Calculated properties

polar o-Hf0.5Zr0.5O2 with 6.25% of the cations replaced by Al and 1.56% of the O sites left vacant as compensation, unstressed, disorder represented by a single Hf15Zr15Al2O63 quasirandom cell | DFT (PBEsol) (remark: not checked against measurements) | Hill bulk modulus 192 GPa | Hill shear modulus 84 GPa
polar orthorhombic (Pca21) Hf0.5Zr0.5O2 with Dy on 12.5% of the cation sites and compensating vacancies on 3.12% of the O sites, stress-free, one quasi-random Hf14Zr14Dy4O62 cell | r²SCAN+rVV10 (remark: not checked against measurements) | Hill bulk modulus 210 GPa | Hill shear modulus 91 GPa
polar o-Hf0.5Zr0.5O2 with 6.25% of the cations replaced by Pb and 3.12% of the O sites left vacant as compensation, unstressed, disorder represented by a single Hf15Zr15Pb2O62 quasirandom cell | DFT (r2SCAN) (remark: not checked against measurements) | Hill bulk modulus 185 GPa | Hill shear modulus 98 GPa
polar orthorhombic ZrO2 (space group Pca2_1) with 3.12% of the cations replaced by Sr and 3.12% by W, unstressed, disorder represented by a single Zr30SrWO64 quasirandom cell | r²SCAN+rVV10 (remark: not checked against measurements) | Hill bulk modulus 194 GPa | Hill shear modulus 102 GPa
La-doped m-ZrO2 (P21/c), 12.5 cat% La, with 3.12% compensating O vacancies, unstressed, disorder represented by a single Zr28La4O62 quasirandom cell | r²SCAN+rVV10 (remark: not checked against measurements) | Hill bulk modulus 167 GPa | Hill shear modulus 77 GPa
charge-compensated Al/Si co-doped polar orthorhombic HfO2 (Pca2_1) with Al on 6.25% and Si on 3.12% of cation sites and vacancies on 1.56% of O sites, unstressed, disorder represented by a single Hf29Al2SiO63 quasirandom cell | hybrid DFT (HSE06) (remark: not checked against measurements; the polar phase is strongly distorted; uncertain, as one strain is very soft) | Hill bulk modulus 178 GPa | Hill shear modulus 64 GPa
P42/nmc ZrO2 containing 6.25 cation% Y, 6.25 cation% Gd and compensating vacancies on 3.12% of O sites, unstressed, disorder represented by a single Zr28Y2Gd2O62 quasirandom cell | r²SCAN+rVV10 (remark: not checked against measurements) | Hill bulk modulus 186 GPa | Hill shear modulus 58 GPa
Pca2₁ Hf0.5Zr0.5O2 with 18.8% Ti on the cation sites, unstressed, disorder represented by a single Hf13Zr13Ti6O64 quasirandom cell | DFT (r2SCAN) (remark: not checked against measurements; uncertain, as one strain is very soft) | Hill bulk modulus 129 GPa | Hill shear modulus 85 GPa
monoclinic (P21/c) ZrO2 with Gd on 3.12% of the cation sites and F on 1.56% of the anion sites, stress-free, one quasi-random Zr31GdO63F cell | r²SCAN+rVV10 (remark: not checked against measurements) | Hill bulk modulus 166 GPa | Hill shear modulus 91 GPa
HfO2:Ce in the polar orthorhombic phase at 6.25% cation substitution, the dopants filling adjacent (010) cation planes in turn, relaxed lattice, Hf30Ce2O64 simulation cell | DFT (PBEsol) (remark: not checked against measurements) | Hill bulk modulus 216 GPa | Hill shear modulus 108 GPa
charge-compensated La/Ti co-doped polar orthorhombic HfO2 (Pca2_1) with La on 12.5% and Ti on 6.25% of cation sites and vacancies on 3.12% of O sites, unstressed, disorder represented by a single Hf26La4Ti2O62 quasirandom cell | DFT (r2SCAN) (remark: not checked against measurements; the polar phase is strongly distorted; uncertain, as one strain is very soft) | Hill bulk modulus 167 GPa | Hill shear modulus 68 GPa
polar o-Hf0.5Zr0.5O2 with 3.12% of the cations replaced by Cd and 1.56% of the O sites left vacant as compensation, unstressed, disorder represented by a single Zr16Hf15CdO63 quasirandom cell | DFT (r2SCAN) (remark: not checked against measurements) | Hill bulk modulus 209 GPa | Hill shear modulus 104 GPa
polar orthorhombic (Pca21) ZrO2 with uncompensated vacancies on 3.12% of the O sites, stress-free, Zr32O62 cell | hybrid DFT (HSE06) (remark: not checked against measurements) | Hill bulk modulus 203 GPa | Hill shear modulus 107 GPa
polar o-Hf0.5Zr0.5O2 with 18.8% of the cations replaced by Gd and 4.69% of the O sites left vacant as compensation, unstressed, disorder represented by a single Hf13Zr13Gd6O61 quasirandom cell | hybrid DFT (HSE06) (remark: not checked against measurements; the polar phase is strongly distorted; a more distorted form of the stress-free polar phase is lower) | Hill bulk modulus 193 GPa | Hill shear modulus 83 GPa
polar o-Hf0.5Zr0.5O2 with 9.38% of the cations replaced by Ca and 4.69% of the O sites left vacant as compensation, unstressed, disorder represented by a single Zr15Hf14Ca3O61 quasirandom cell | DFT (r2SCAN) (remark: not checked against measurements; the polar phase is strongly distorted; a more distorted form of the stress-free polar phase is lower; uncertain, as one strain is very soft) | Hill bulk modulus 191 GPa | Hill shear modulus 68 GPa
polar orthorhombic Hf0.5Zr0.5O2 (space group Pca2_1) with 3.12% of the cations replaced by Ge and 3.12% by Ti, unstressed, disorder represented by a single Hf15Zr15GeTiO64 quasirandom cell | DFT (LDA) (remark: not checked against measurements) | Hill bulk modulus 217 GPa | Hill shear modulus 109 GPa